- WPt2Ni2 (C2/m), V(Ni)^0, 30-atom supercell: HSE06 hybrid DFT density of states within about 0.4 eV of the Fermi level 0.502 states/eV per atom
- Sr2NH (R-3m), V(Sr)^0, 28-atom supercell: r2SCAN meta-GGA net spin moment of the cell 2 μB, largest spin moment on one atom 0.595 μB
- FrHClBr (Pm), V(Fr)^0, 32-atom supercell: r2SCAN meta-GGA mean outward shift of the defect site's first shell of neighbours 0.062 Å, largest shift of a host atom 0.207 Å
- ZnCr2SnO6 (R3), F substituting for O (site 2 of 2), 1 in 24: HSE06 hybrid DFT calculated widest gap near the Fermi level 1.793 eV, calculated gap between filled and empty levels 0.114 eV, net spin moment of the cell 25 μB, largest spin moment on one atom 3.139 μB
- PtPd9Au2 (P4/mmm), V(Au)^0, 24-atom supercell: r2SCAN+SOC density of states within about 0.4 eV of the Fermi level 1.399 states/eV per atom
- TlC4O2F2 (P-1): HSE06 hybrid DFT calculated widest gap near the Fermi level 4.106 eV, calculated gap between filled and empty levels 4.106 eV
- Ca2Rh4AlSi3 (C222), As(Si) (4-fold site), 1 of 9 replaced: r2SCAN+SOC density of states within about 0.4 eV of the Fermi level 0.409 states/eV per atom
- ScCoCuSn (F-43m), Co(Cu)^0, 32-atom supercell: DFT-LDA (remark: doubtful: the cells may differ in a second way, such as a distortion that only some of them made, so their differences needn't come from the stated change) density of states within about 0.4 eV of the Fermi level 0.733 states/eV per atom
- PtCu4Ga(11-20) slab (P-3m1), 4.1 Å thick film: SG4 (remark: doubtful: it includes the strain energy of another functional's geometry) surface energy 1.5 J/m²
- YMnCrSi2 (I-4m2): HSE06 hybrid DFT density of states within about 0.4 eV of the Fermi level 0.247 states/eV per atom, spin polarisation near the Fermi level 28.07 %, largest spin moment on one atom 3.904 μB
- AlB2SbAs2 (Cm): PET-OMAD-S (machine-learned potential) (remark: doubtful: it relaxed to a cell whose proportions differ from the given one's by over 8%) bulk modulus 94 GPa
- Ca2Pd3Sb2 (C2/m), neutral Sb-on-Ca antisite, 28-atom cell: HSE12s density of states within about 0.4 eV of the Fermi level 0.286 states/eV per atom
- Ti5Nb (P2/m): r2SCAN meta-GGA elastic Debye temperature 281.4 K
- Sr2AgZn4Ga3 (C222): AM05 density of states within about 0.4 eV of the Fermi level 0.421 states/eV per atom
- PtAg3(010) slab (C2/m), 4.2 Å thick film: DFT (PBEsol) surface energy 1.5 J/m²
- MgZn2SSe2 (Imm2), (100) surface, 9.9 Å film: HSE06 hybrid DFT mean distance to the nearest neighbour 2.395 Å, distance between the film's outermost nuclei 8.491 Å, shortest distance between two atoms 2.294 Å
- Rh (Fm-3m), Co substituting for Rh, 1 in 27: r2SCAN+rVV10 density of states within about 0.4 eV of the Fermi level 1.312 states/eV per atom, spin polarisation near the Fermi level 4.85 %, net spin moment of the cell 3.463 μB, largest spin moment on one atom 2.184 μB
- ScCoGa3 (Pm-3m), Si(Ga) (14-fold site), 1 of 18 replaced: r2SCAN+SOC substitution energy 0.2 eV
- low-pressure Mg3BN3, Cr(B), 1 of 8 replaced: r2SCAN+rVV10 substitution energy 4.1 eV
- YRhPdZn(110) slab (F-43m), 6.8 Å thick film: r2SCAN meta-GGA surface energy 1.2 J/m²
- AlGeTe3, Ga(Ge) in a sheet, 1 of 4 replaced: r2SCAN meta-GGA work function 5.3 eV
- La2Pd4InAl (P-3m1): r2SCAN meta-GGA lattice constant a 4.552 Å, lattice constant c 9.570 Å
- Y2PdGa2(010) slab (C2/m), 4.3 Å thick film: PET-OMat-S (machine-learned potential) surface energy 1.2 J/m²
- Na2LiRhH6 (Fm-3m): DFT (PBEsol) lattice constant a 7.185 Å